| crystal | symmetry | system | functional | remark | result |
|---|---|---|---|---|---|
| Ni diffusion along the Σ5(210)[001] STGB in fcc Cu | - | - | RPBE | the same calculation in r2SCAN missed its lab check | segregation energy relative to the most stable site in bulk Cu (negative = favourable) 0.00 eV |
| clean Si(001)-2×1, strained by −1.5% in its plane | - | reaction C (adatom) + Si (top layer) → C (top layer) + Si (adatom) (incorporation of an adatom), 2.29 nm² cell | RPBE//r²SCAN+rVV10 | not checked against measurements | incorporation energy (negative if favourable) -0.65 eV |
| LaNiP | P63/mmc | r²SCAN geometry | r²SCAN + Boltzmann transport with a constant mean free path | not checked against measurements | Δρ⊥/ρ0 (orbital, averaged over three axes, Bλ = 100 T·nm) 1.4 %; Δρ⊥/ρ0 (orbital, averaged over three axes, Bλ = 1000 T·nm) 47 %; longitudinal orbital magnetoresistance Δρ/ρ at Bℓ = 100 T nm, averaged over three axes 0.21 %; longitudinal orbital magnetoresistance Δρ/ρ at Bℓ = 1000 T nm, averaged over three axes 3.0 % |
| H-transfer step from adsorbed CHOH to the Rh(111) surface, CHOH* → HCO* + H* | - | - | optB88-vdW//rev-vdW-DF2 | the same calculation in rev-vdW-DF2 missed its lab check | forward barrier Ea,fwd, referenced to the adsorbed reactant 0.51 eV |
| InGaZnO4 in the amorphous state | - | O atom (bonded to 2 In and 2 Ga; 3.81 Å from the defect) at interstitial H (charge -1; as a hydroxyl; nearest metals In at 2.6 Å, Zn at 2.6 Å, Ga at 2.7 Å, Ga at 2.8 Å and In at 3.0 Å) | LAK on r²SCAN geometries | such values missed their lab check; a learned potential made the glass; metals trap two of the electrons, and in HSE06 such forms are almost never as stable as charge +1; includes a lasting rearrangement of the glass | ¹⁷O quadrupolar coupling constant C_Q 2.02 MHz |
| surface-hydroxylated (0001) α-Al2O3 (areal density of bridging OH = 15.3 nm⁻²) | - | Al atom (bonded to H and 2 C, and to O of the surface) of intact adsorbed AlHMe2, adsorbed at an areal density of 0.73/nm² | HSE06 ΔSCF on r²SCAN+rVV10 geometries | its lab check passed, but had no case like this; its calibration, in a metal, may not carry over | Al 2p3/2 XPS peak position on a binding-energy scale zeroed at the adsorbate-free surface's vacuum level and calibrated with one measured line 77.00 eV |
| t-tellurium | - | oxygen on a lattice site, chemical potentials referenced to the elemental phases | r²SCAN+rVV10 with HSE06 band edges | an unsure finite-size correction; not checked against measurements | energy of defect formation with the Fermi level at the gap centre -0.11 eV; favoured charge state with the Fermi energy at the middle of the band gap 0.00 e |
| gas-phase dissociative electron attachment e⁻ + Cu(NMe2) → Cu⁻ + NMe2 | - | - | r²SCAN-D4//ωB97X-D3(BJ) | not checked against measurements | thermochemical reaction threshold ΔE(0 K) 0.65 eV |
| regular Si-Si bond near the SiO2/Si(001) interface (model 3) | - | Si side of interface 1, 1.6 Å in, 1×O + 3×Si bonding | HISS | one site in one model; the same calculation in HSE06 missed its lab check | effective correlation energy U_eff at charge state +1 -0.89 eV |
| ScNi | Pm-3m | - | r²SCAN + SOC | not checked against measurements | product of bulk resistivity and electron mean free path, ρ₀λ, for constant mean free path 7.19 ×10⁻¹⁶ Ω m² |
| monoclinic HfO2(-111) ALD starting surface with 2.3 terminal hydroxyls and 2.3 bridging hydroxyls (OH) per nm² | - | reaction O-H* + Mo(NtBu)2(NMe2)2 → O-Mo(NtBu)2(NMe2)* + HNMe2 (first ligand exchange), 1.31 nm² slab cell | r²SCAN+rVV10 | - | interatomic distance of the newly created Mo-O bond in the reaction product 2.07 angstrom |
| the reaction NH3* + O* → NH2* + OH* on N/Ti-terminated TiN(100) | - | - | optB88-vdW//rev-vdW-DF2 | the same calculation in rev-vdW-DF2 missed its lab check; a lower minimum lies just before the saddle; no saddle was found on the path; the top lies below the separated reactants or products | activation energy along the proposed path, from separately adsorbed reactants 0.09 eV |
| metathesis reaction RuF5 + SiH2Cl2 → RuClF4 + SiH2ClF in the gas phase | - | - | ωB97X-D3(BJ) | - | activation entropy at 298 K and 1 bar (from separated reactants, quartet path) -178.1 J/(mol K); zero-point contribution to the activation enthalpy (from separated reactants, quartet path) 4.8 kJ/mol |
| OH-terminated amorphous Ta2O5 (4.7 OH nm⁻²) | - | reaction O-H* + Ru(EtCp)2 → O-Ru(EtCp)* + EtCpH (Ru(EtCp)2 = bis(ethylcyclopentadienyl)ruthenium) at a full inhibitor layer of butanethiol (bound by BuSH + OH* → C4H9S* + H2O; 3.1 per nm²), less one molecule per cell,, at a gas pressure of 10 Pa, in a 1.27 nm² simulation cell | transition-state theory on ωB97M-V//r²SCAN+rVV10 | not checked against measurements; no saddle was found; one patch of a glass that a learned potential made; the products lie above the transition state; the slab has a lower form; with estimated vibrations | log10 of the reactive uptake coefficient at 250 °C -9.8 |
| h-boron nitride | - | carbon at the boron position, at the measured lattice, charge 0, spin 1/2, about C3v symmetry, nucleus: C with 3 N at 1.41 Å, part of the defect and with the most spin | HSE06 hybrid DFT | - | smallest-magnitude principal component of the carbon-13 HFC tensor 46.1 MHz; A(¹³C) principal value (second largest in magnitude) 46.1 MHz; principal ¹³C hyperfine coupling constant of largest magnitude 252 MHz; part of the ¹³C hyperfine constant a_iso due to core-electron spin polarization -83.6 MHz |
| ZnEt2 adsorbed on bare Co(0001) | - | coverage 0.68 per nm², intact | r²SCAN+rVV10 | at best metastable, as a reacted form is lower in r2SCAN+rVV10 | substrate deformation energy E_def,sub 0.46 eV; ΔE_def of the adsorbate 1.37 eV; interaction energy between the deformed adsorbate and the deformed surface -3.30 eV; non-local van der Waals contribution to the adsorption energy -0.54 eV |
| gaseous MoSF⁺ | - | triplet, cation of: fluorosulfidomolybdenum | PBE0-D3(BJ)//ωB97X-D3(BJ) | the singlet is spin-contaminated, so the true gap is probably about twice this | electronic energy of the singlet state with respect to the triplet state 0.38 eV |
| detachment of the CCHCHCHCH ring from Ru(cyclo[CCHCHCHCH])(C2H5)(CO)2* on Ru(0001), with the ring and Ru(C2H5)(CO)2 both remaining adsorbed | - | - | harmonic transition-state theory on rev-vdW-DF2 | this method missed its lab check on barriers; a ligand is bound by another atom than usual | 200 °C forward rate constant, log10(k/s⁻¹) 1.2; 300 °C forward rate constant, log10(k/s⁻¹) 3.3; 400 °C forward rate constant, log10(k/s⁻¹) 4.7 |
| LuPdGa | Pnma | r²SCAN meta-GGA geometry, axes labelled c, a, b from longest to shortest | PBEsol + Boltzmann transport with a constant relaxation time | the same calculation in r2SCAN missed its lab check on Hall coefficients for a constant mean free path; a component's sign depends on the scattering that is assumed; may not be converged; so anisotropic that a polycrystal's value can lie far from the mean | ordinary low-field Hall coefficient RH for B ∥ a at 295 K (negative for electrons) 1.62 ×10⁻¹⁰ m³/C; ordinary RH at 295 K (H ∥ b, low-field limit, negative if electron-like) 0.343 ×10⁻¹⁰ m³/C; ordinary weak-field Hall coefficient at 295 K with the field along the c axis (negative for electron-like carriers) 0.080 ×10⁻¹⁰ m³/C; ordinary Hall coefficient R0 in the weak-field limit at 295 K, averaged over directions (negative for electron-like carriers) 0.680 ×10⁻¹⁰ m³/C |
| 0.5 ML O(3-fold hollow)/Mo(110)-(2×1) | - | Mo atom (bonded to 2 O and 2 Cl, and to O and Mo of the surface) of intact adsorbed MoO2Cl2, adsorbed at an areal density of 0.89/nm² | r²SCAN ΔSCF on r²SCAN+rVV10 geometries | not checked against measurements; partly dissociated, with a bond stretched by over 18%; less sure for a transition metal in a compound | work-function-corrected Mo 3d5/2 BE shift (adsorbate-free surface Φ added) relative to Mo coordinated by 2 O and 2 Cl in gas-phase MoO2Cl2 -4.68 eV; ΔE_initial(Mo 3d5/2) relative to Mo bonded to 2 O and 2 Cl in MoO2Cl2(g), after adding the work function Φ of the adsorbate-free surface -0.57 eV; final-state (screening) part of the Mo 3d5/2 shift (relative to Mo bonded to 2 O and 2 Cl in gaseous MoO2Cl2, after adding the adsorbate-free surface's work function) -4.11 eV |
| O loss from IrO(OH)2⁺ to give Ir(OH)2⁺ in the gas phase | - | - | ωB97M-V//ωB97X-D3(BJ) | not checked against measurements; includes a large, rough spin-orbit shift | ΔE of dissociation at 0 K 3.89 eV |
| monoclinic zirconium oxide | P21/c | chromium in an interstitial position, chemical potentials referenced to the elemental phases | HSE06 hybrid DFT | a lower state may be missing; a hybrid suits this metal reservoir poorly; not checked against measurements | energy of defect formation with the Fermi level at the gap centre 0.22 eV; favoured charge state with the Fermi energy at the middle of the band gap 2 e; charge-state +4 formation energy (EF at the VB maximum) -8.09 eV; charge-state +3 formation energy (EF at the VB maximum) -7.29 eV; charge-state +2 formation energy (EF at the VB maximum) -5.04 eV; charge-state +1 formation energy (EF at the VB maximum) -1.25 eV |
| rearranged form of α-cristobalite SiO2(101) with NH2, after replacing 1.2 NH2 per nm² by Cl | - | reaction NH2(surface) + 1/2 Cl2(g) → Cl(surface) + 1/2 N2(g) + H2(g), lateral cell area of 1.63 nm² | r²SCAN+rVV10 | not checked against measurements; the surface is metastable, as it has a lower form | ΔEr averaged over coverage from 0 to this value -0.27 eV |
| the aqueous cleavage of the Si-Si bond of Si(SiH3)3-SiH3 (a cluster model of silicon) by water | - | 3 further explicit waters, in pure water, direct path with no adduct | ωB97M-V/C-PCM//B3LYP-D4 | this method missed its lab check | Gibbs energy of activation at 25 °C taken as the largest increase from the reactants or any preceding minimum 168.0 kJ mol⁻¹; log10 k (Eyring, per bond, k in s⁻¹, 25 °C, pure water) -16.6 |